DFT results

- Bi2UO6 (P21/c): r²SCAN mean atomic volume 15.0 Å³ per atom
- Ir6Ge (R-3): r²SCAN mean atomic volume 14.3 Å³ per atom